RbSiH3 [P21/m], neutral H vacancy (site 2 of 2), 30-atom cell, from the pure elements by HSE06 hybrid DFT (remark: doubtful: it includes the strain energy of another functional's geometry) => formation enthalpy 1.12 eV
Hf1 S2 Ta1 Te2 [P3m1, no. 156], neutral interstitial Ta (Taᵢ), 24-atom supercell, elemental reference states by MACE-MPA-0 (machine-learned potential) (remark: doubtful: it includes the strain energy of another functional's geometry) => formation enthalpy 0.38 eV
palladium silver oxide PdAgO₂ [P2/m, no. 10], neutral Pd vacancy (VPd) (4-fold site), 24-atom supercell, elemental reference states by r²SCAN+rVV10 (remark: doubtful: it includes the strain energy of another functional's geometry) => formation enthalpy 3.03 eV
platinum silver fluoride PtAgF₆ [R3̄, no. 148], neutral Ag-on-Pt antisite (AgPt), 32-atom supercell, elemental reference states by DFT (PBEsol) => formation enthalpy 1.71 eV
lithium lanthanum titanium oxide LiLa₃Ti₄O₁₂ [Cm, no. 8], neutral O vacancy (VO) (site 8 of 8), 40-atom supercell, elemental reference states by r2SCAN meta-GGA => formation enthalpy 6.66 eV
intermetallic Mn₇Fe [Fm3̄m, no. 225], neutral Fe-on-Mn antisite (FeMn) (next to 12 Mn), 32-atom simulation cell, Fe-rich chemical potentials by MACE-MPA-0 (machine-learned potential) => formation enthalpy -0.08 eV
barium iridium oxide Ba₂IrO₆ [P6₃mc, no. 186], neutral Ba vacancy (VBa) (site 1 of 2), 54-atom supercell, elemental reference states by HSE06 hybrid DFT (remark: doubtful: it includes the strain energy of another functional's geometry) => formation enthalpy 8.48 eV
Sc3InGa2N6 [Amm2], neutral Sc vacancy (site 1 of 3), 24-atom cell, from the pure elements by OFR2 (remark: doubtful: it includes the strain energy of another functional's geometry) => formation enthalpy 8.98 eV
BaPd2PAs [I4/mmm], neutral P vacancy, 30-atom cell, from the pure elements by PET-OMat-S (machine-learned potential) => formation enthalpy 0.99 eV
Ge1 I6 Mn2 [P3̄1m, no. 162], neutral Cu interstitial (Cuᵢ), 27-atom supercell, elemental reference states by DFT-LDA (remark: not the ground state; doubtful: it includes the strain energy of another functional's geometry) => formation enthalpy 1.53 eV
intermetallic BaZnGa [P6₃/mmc, no. 194], neutral Ga vacancy (VGa), 24-atom supercell, elemental reference states by HSE06 hybrid DFT (remark: doubtful: it includes the strain energy of another functional's geometry) => formation enthalpy 1.00 eV
lanthanum platinum arsenide LaPtAs [P6₃/mmc, no. 194], neutral Pt vacancy (VPt), 24-atom supercell, elemental reference states by HSE06 hybrid DFT (remark: doubtful: it includes the strain energy of another functional's geometry) => formation enthalpy 1.50 eV
titanium nickel antimonide TiNi₉Sb₂ [P4/mmm, no. 123], neutral Ni vacancy (VNi) (site 4 of 4), 48-atom supercell, elemental reference states by HSE06 hybrid DFT (remark: doubtful: it includes the strain energy of another functional's geometry) => formation enthalpy 1.34 eV
cadmium mercury telluride Cd₂HgTe₃ [P4̄m2, no. 115], neutral Te vacancy (VTe) (site 2 of 3), 24-atom supercell, elemental reference states by optB88-vdW (remark: doubtful: it includes the strain energy of another functional's geometry) => formation enthalpy 1.48 eV
ordered CdS₀.₅Se₀.₅ [R3m, no. 160], neutral H interstitial (Hᵢ), 48-atom supercell, elemental reference states by r²SCAN+D3(BJ)-ATM (remark: doubtful: it includes the strain energy of another functional's geometry) => formation enthalpy 1.84 eV
Cs1 I2 K2 O1 Rb1 [I4mm, no. 107], neutral Cs-on-Rb antisite (CsRb), 35-atom supercell, elemental reference states by HSE06 hybrid DFT (remark: doubtful: it includes the strain energy of another functional's geometry) => formation enthalpy -0.09 eV
C1 N1 O2 Sc4 [I4/mmm, no. 139], neutral C vacancy (VC), 40-atom supercell, elemental reference states by DFT (PBEsol) => formation enthalpy 1.34 eV
Br5 Cs2 I1 Ti1 [I4mm, no. 107], neutral Cs vacancy (VCs), 36-atom supercell, elemental reference states by r2SCAN meta-GGA => formation enthalpy 5.01 eV
CaIn3 [P63/mmc], neutral Ca vacancy, 24-atom cell, Ca-rich by PET-MAD-S 1.6 (machine-learned potential) => formation enthalpy 1.80 eV
LiTl2GaF6 [P-3m1], neutral Tl vacancy, 30-atom cell, from the pure elements by HSE06 hybrid DFT => formation enthalpy 3.37 eV
Mg2Rh2Si [P4/mbm], neutral Mg-on-Si antisite, 40-atom cell, from the pure elements by HSE06 hybrid DFT (remark: doubtful: it includes the strain energy of another functional's geometry) => formation enthalpy 1.17 eV
ZrTi2In5 [I4/mmm], neutral Ti vacancy, 32-atom cell, from the pure elements by r2SCAN meta-GGA => formation enthalpy 1.09 eV
S7 Se3 Sn4 Ta1 [P3m1, no. 156], neutral Se vacancy (VSe) (site 2 of 3), 45-atom supercell, elemental reference states by PET-OMAD-S (machine-learned potential) (remark: doubtful: it includes the strain energy of another functional's geometry) => formation enthalpy 1.17 eV
In6P2As3Sb [C2], neutral In-on-As antisite (site 3 of 3), 36-atom cell, from the pure elements by HSE06 hybrid DFT (remark: doubtful: it includes the strain energy of another functional's geometry) => formation enthalpy 2.45 eV
Sb2 Sc3 Te1 [P6₃/mmc, no. 194], neutral Te vacancy (VTe), 48-atom supercell, elemental reference states by DFT (PBEsol) => formation enthalpy 4.07 eV
magnesium gallium aluminum oxide MgGaAlO₄ [C2/m, no. 12], neutral Ga vacancy (VGa), 42-atom supercell, elemental reference states by SevenNet-l3i5+D3(BJ) (machine-learned potential) => formation enthalpy 7.51 eV
ruthenium cobalt aluminum carbide RuCo₂AlC [P4/mmm, no. 123], neutral Co-on-Ru antisite (CoRu), 30-atom supercell, elemental reference states by HSE06 hybrid DFT (remark: doubtful: it includes the strain energy of another functional's geometry) => formation enthalpy 0.36 eV
strontium ruthenium silver phosphide SrRuAgP [P4/nmm, no. 129], neutral Ru vacancy (VRu), 32-atom supercell, elemental reference states by DFT (PBEsol) => formation enthalpy 2.12 eV
RuCoAl [F-43m], neutral Ru vacancy, 24-atom cell, from the pure elements by DFT (PBEsol) => formation enthalpy -0.56 eV
platinum copper boride Pt₉Cu₃B₅ [P6̄2m, no. 189], neutral Cu vacancy (VCu), 34-atom supercell, elemental reference states by r²SCAN+SOC (remark: doubtful: it includes the strain energy of another functional's geometry) => formation enthalpy 0.45 eV
intermetallic Sr₃Ag₂In₉ [C2/m, no. 12], neutral H interstitial (Hᵢ), 28-atom supercell, elemental reference states by DFT-LDA (remark: doubtful: it includes the strain energy of another functional's geometry) => formation enthalpy 0.00 eV
intermetallic RuNiCu [P3m1, no. 156], neutral Ni-on-Cu antisite (NiCu), 27-atom supercell, elemental reference states by r2SCAN meta-GGA => formation enthalpy 0.02 eV